Simulation summary

HfO2 (polar orthorhombic Pca2₁) doped with Sc on 6.25% of the cation sublattice and charge-balanced by vacancies on 1.56% of O sites, (111) film, -2% biaxial strain, one Hf30Sc2O63 SQS by DFT (LDA) (remark: not checked against measurements) → computed Eg (counting any defect levels) 3.40 eV
Zr2PdH2 (I4/mmm, #139), crystal structure from r2SCAN by r2SCAN + spin-orbit coupling → vF (Fermi-surface average) 4.47 ×10⁵ m/s
an isolated pair of neutral Na and Cl atoms, lowest electronic state found, head-on collision, by centre-of-mass energy by scalar-relativistic CCSD(T) (remark: not checked against measurements) → minimum approach distance at an energy of 1 eV 1.648 Å, minimum approach distance at an energy of 3 eV 1.571 Å, minimum approach distance at an energy of 10 eV 1.396 Å, minimum approach distance at an energy of 30 eV 1.122 Å, minimum approach distance at an energy of 100 eV 0.811 Å, minimum approach distance at an energy of 300 eV 0.595 Å
amorphous indium-zinc oxide (1:5 In:Zn), Zn atom (bonded to 4 O; 3.69 Å from the defect) at an O vacancy holding two H (charge +2; as one H on metal and a hydroxyl; the missing O was bonded to 3 In; nearest metals In at 2.1 Å, In at 2.2 Å, In at 2.9 Å, Zn at 3.5 Å and In at 3.6 Å) by LAK on r2SCAN geometries (remark: such values missed their lab check; a learned potential made the glass) → ⁶⁷Zn quadrupolar coupling constant C_Q -18.1 MHz
isolated system of one neutral aluminum atom and one neutral cobalt atom, lowest-energy spin-unrestricted solution found by scalar-relativistic r2SCAN → expectation value of the S² operator with the atoms 0.15 Å apart 2.01, expectation value of the S² operator with the atoms 0.2 Å apart 2.01, expectation value of the S² operator with the atoms 0.25 Å apart 2.01, expectation value of the S² operator with the atoms 0.3 Å apart 0.00, expectation value of the S² operator with the atoms 0.35 Å apart 0.00, expectation value of the S² operator with the atoms 0.4 Å apart 0.00
amorphous WO3 with 4.1 OH/nm² (model of the native oxide on W), reaction [C4H12NSi]H* + Hf(NMe2)4 → [C4H12NSi]Hf(NMe2)3* + HNMe2 (Hf(NMe2)4 = tetrakis(dimethylamido)hafnium) at a full inhibitor layer of bis(dimethylamino)dimethylsilane (bound by SiMe2(NMe2)2 + 2 H* → SiC4H13N* + C2H7N; 2.0 per nm²), in-plane cell area 1.46 nm², pressure of the gas 10 Pa by transition-state theory on ωB97M-V//r2SCAN+rVV10 (remark: not checked against measurements; a structure isn't fully relaxed; from a constrained structure, not a true saddle; one patch of a glass that a learned potential made; other bonds change too; the reference layer relaxed to a lower form; with estimated vibrations) → log10 of the backward rate constant (s⁻¹) at 250 °C -7.2, log10 of the reactive uptake coefficient at 250 °C -17.1
Si(OMe)4 adsorbed on hydroxylated α-Al2O3(0001), with 15.3 bridging OH per nm², intact molecule, surface coverage 0.73 nm^-2 by rev-vdW-DF2//r2SCAN+rVV10 (remark: not checked against measurements) → adsorption energy E_ads (negative = exothermic) -0.73 eV
wurtzite-phase Al0.67Sc0.33N(0001) layer between two aluminum (111) contacts held at the same potential, 8 cation planes thick, ordered alloy with zigzag chains of the rarer cation, fcc Al strained to fit the film, abrupt single-domain model, with 1/3 N removed for each outermost cation at its top interface, polarized away from the top interface by RPBE on r2SCAN+rVV10 geometries (remark: not checked against measurements) → out-of-plane E-field in the film (negative if depolarizing) 1.8 MV/cm
bixbyite In2O3 (Ia-3, #206), migration of the He interstitial, path: the lowest for long-range travel, charge 0 by DFT-PBEsol (remark: not checked against measurements) → lowest principal component of the activation elastic dipole tensor, transition state minus the orientation average of the ground state (positive if the crystal expands) -0.6 eV, ΔP2 (ΔP1 ≤ ΔP2 ≤ ΔP3), principal values of the saddle-point elastic dipole minus the orientation-averaged ground-state dipole, positive = expansive 3.7 eV, highest principal value of the activation elastic dipole tensor (saddle point minus orientation-averaged ground state, positive for expansion) 4.6 eV
the reactant complex of the gas-phase ligand exchange Nb(CH3)3Cl2 + AlH3 → NbH(CH3)3Cl + AlH2Cl, singlet by ωB97X-D3(BJ) → length of the Nb–Cl bond that is cleaved in the reaction 2.31 Å, Nb–Cl Mayer BO (bond cleaved in the reaction) 1.12, length of the Al–H bond that is cleaved in the reaction 1.69 Å, Al–H Mayer BO (bond cleaved in the reaction) 0.43, niobium–hydrogen distance for the bond that the reaction forms 1.87 Å, niobium-hydrogen bond order from Mayer analysis for the bond that the reaction forms 0.49
surface product of Ru(tmm)(CO)3 + O-H* → O-Ru(CO)3(tmm·H)* on a-SiO2 with 4.1 OH sites per square nanometer, reaction Ru(CO)3(tmm·H)* + H2 → RuH(CO)3(tmm·H)* + H* (with that H on an atom that held the fragment), 1.45 nm² supercell by rev-vdW-DF2//r2SCAN+rVV10 (remark: not checked against measurements; a product has no bond to the surface, and might desorb; one patch of a glass that a learned potential made; other bonds change too; the slab has a lower form) → ΔE_rxn (separated reactants → adsorbed products) -0.34 eV
Y adsorbed on free-standing single-layer 2H-MoSe2 by DFT-HSE06 (remark: a further charge may be stable) → thermodynamically stable charge state with the Fermi level at mid-gap 1 e, most positive stable charge state 2 e, most negative stable charge state 0.00 e
TaN(001)/m-HfO2(001)/TaN(001) MIM structure, Ta atom (bonded to 2 O at 2.07 to 2.11 Å, 4 N at 2.12 to 2.52 Å and 1 Ta at 2.78 Å; bonded to the added O; in the electrode's outer plane) at O on N's site (in the electrode's outer plane) in a stack by DFT-r2SCAN (remark: one small model of the interface; the stack has a lower, rebuilt form) → Bader charge on Ta in the ground state 2.17 e
reaction S3(g) + e⁻ → S2(g) + S⁻(g), parent molecule: trisulfur by ωB97M-V//ωB97X-D3(BJ) (remark: not checked against measurements) → thermochemical threshold Eth(0 K) 0.39 eV
α-GeTe (R3m), Al on Ge's site by r2SCAN+rVV10 with HSE06 band edges (remark: spin-orbit coupling matters here, and is left out; a charge may not be stable; this method missed its lab check) → (+1/0) charge transition level above the VBM 0.21 eV, (+1/0) charge transition level below the CBM 0.51 eV, (0/-1) charge transition level above the VBM 0.41 eV, (0/-1) charge transition level below the CBM 0.31 eV
Gd-doped wurtzite AlN with Gd on 8.33% of cation sites, +3% biaxially strained (0001) film, disorder represented by a single Al44Gd4N48 SQS, concerted polarization flip through the flat-layered hexagonal structure by HSE06 on r2SCAN+rVV10 geometries (remark: 4f levels left out) → computed Eg (at the transition state) 3.65 eV